The (112̄0) face of trigonal PdNi₂ (P3̄m1) (4.0 Å thin film) was studied in vdW-DF-cx (remark: doubtful: it includes the strain energy of another functional's geometry), where its surface energy γ equals 2.58 J/m^2.

Within PBEsol, the (112̄0) face of hexagonal HfZr₃ (P6̄m2) (4.8 Å thin film) is found to have a surface energy γ of 1.86 J/m^2.

The (110) face of AlSb (19.6 Å thin film) was studied in PET-OMAD-S+D3(BJ) (machine-learned potential), where its surface energy γ equals 0.86 J/m^2.

Within Tersoff (force field), the (110) surface of zinc-blende GaN (F-43m) (11.1 Å film) is found to have a surface energy γ of 2.04 J/m^2.

Within PBE, the (010) face of orthorhombic WMo₄ (Fmmm) (8.9 Å thin film) (remark: doubtful: it includes the strain energy of another functional's geometry) is found to have a surface energy γ of 2.97 J/m^2.

Within PBEsol, the (101) face of tetragonal BaSrCl₄ (P4/mmm) (16.3 Å thin film) is found to have a surface energy γ of 0.19 J/m^2.

The (010) face of monoclinic B₂NAs (C2/m) (3.9 Å thin film) was studied in r2SCAN (remark: doubtful: it includes the strain energy of another functional's geometry), where its surface energy γ equals 1.24 J/m^2.

The (110) face of Heusler Ni₂MnSn (4.2 Å thin film) was studied in PBEsol, where its surface energy γ equals 1.50 J/m^2.

Within PBEsol, the (0001) face of hexagonal Sc₃Al (P6₃/mmc) (5.0 Å thin film) is found to have a surface energy γ of 1.40 J/m^2.

Within PET-OMAD-S (machine-learned potential), the (112̄0) face of trigonal CdGeN₂ (P3m1) (9.8 Å thin film) is found to have a surface energy γ of 0.61 J/m^2.

The (001) surface of K2NiF4-type Ba2RuO4 (I4/mmm) (20.0 Å film) was studied in PET-OMAD-S (machine-learned potential), where its surface energy γ equals 0.44 J/m^2.

The (110) face of cubic TaC (F4̄3m) (8.5 Å thin film) was studied in PBE (remark: doubtful: it includes the strain energy of another functional's geometry), where its surface energy γ equals 2.32 J/m^2. Measurements on TaC (phase not stated) find a mean surface energy of 1.29 J/m² (1373 K).

The (010) face of monoclinic ZrTiSi₂ (P2₁/m) (5.6 Å thin film) was studied in PBE, where its surface energy γ equals 1.80 J/m^2.

The (110) face of rocksalt InN (9.8 Å thin film) was studied in revPBE+D3(BJ) (remark: doubtful: it includes the strain energy of another functional's geometry), where its surface energy γ equals 2.06 J/m^2.

Within PBE+D3(BJ), the (11-20) surface of In3PAs2 (P3m1) (8.5 Å film) (remark: doubtful: it includes the strain energy of another functional's geometry) is found to have a surface energy γ of 0.72 J/m^2.

The (001) surface of CoPdSi2 (P21) (13.8 Å film) was studied in PBEsol, where its surface energy γ equals 1.48 J/m^2.

The (112̄0) face of rhombohedral SbAs (R3m) (10.1 Å thin film) was studied in r2SCAN+D4 (remark: doubtful: it includes the strain energy of another functional's geometry), where its surface energy γ equals 0.64 J/m^2.

The (001) face of MoPt2-type VNi₂ (7.4 Å thin film) was studied in r2SCAN (remark: doubtful: it includes the strain energy of another functional's geometry), where its surface energy γ equals 3.00 J/m^2.

Within PBE, the (112̄0) face of ilmenite-type MgGeO₃ (R3̄) (9.8 Å thin film) (remark: doubtful: it includes the strain energy of another functional's geometry) is found to have a surface energy γ of 1.27 J/m^2.

Within MACE-MPA-0 (machine-learned potential), the (100) face of orthorhombic TiVO₄ (Pmn2₁) (5.6 Å thin film) is found to have a surface energy γ of 0.31 J/m^2.

Within PET-OMat-S (machine-learned potential), the (11-20) surface of NiAs-type PtBi (P63/mmc) (6.5 Å film) is found to have a surface energy γ of 0.52 J/m^2.

Within PBE, the (101̄0) face of trigonal GaAl₅N₆ (P31m) (9.4 Å thin film) is found to have a surface energy γ of 2.20 J/m^2.

Within PBE+D3(BJ), the (111) face of body-centered cubic Au (8.6 Å thin film) (remark: doubtful: it includes the strain energy of another functional's geometry) is found to have a surface energy γ of 1.51 J/m^2. When Au (fcc, Fm-3m) is measured, the mean surface energy is 1.4 J/m² (solid surface tension).

The (110) face of tetragonal ZrAlC₂ (P4/mmm) (6.8 Å thin film) was studied in LDA, where its surface energy γ equals 1.41 J/m^2.

The (110) face of cubic SnS₂ (Pa3̄) (6.8 Å thin film) was studied in SevenNet-0+D3(BJ) (machine-learned potential), where its surface energy γ equals 0.18 J/m^2.

The (101̄0) face of rhombohedral CoAl (R3̄m) (6.2 Å thin film) was studied in PBE (remark: doubtful: it includes the strain energy of another functional's geometry), where its surface energy γ equals 1.50 J/m^2.

Within PET-OMat-S (machine-learned potential), the (100) face of tetragonal Ti₄CS (I4̄m2) (6.7 Å thin film) is found to have a surface energy γ of 1.10 J/m^2.

The (010) face of monoclinic AlBNP (Cm) (4.6 Å thin film) was studied in LDA (remark: doubtful: it includes the strain energy of another functional's geometry), where its surface energy γ equals 1.32 J/m^2.

Within LDA, the (100) face of tetragonal ThOSe (P4/nmm) (10.0 Å thin film) (remark: doubtful: it includes the strain energy of another functional's geometry) is found to have a surface energy γ of 1.31 J/m^2.

Within PW91, the (101̄0) face of rhombohedral Hf₂CN (R3̄m) (5.5 Å thin film) (remark: doubtful: it includes the strain energy of another functional's geometry) is found to have a surface energy γ of 3.45 J/m^2.

The (0001) surface of TaGe2 (P6222) (6.7 Å film) was studied in PET-MAD-S 1.6 (machine-learned potential), where its surface energy γ equals 1.66 J/m^2.

The (110) face of tetragonal FeCoNi₂ (P4mm) (3.5 Å thin film) was studied in PBEsol, where its surface energy γ equals 2.67 J/m^2.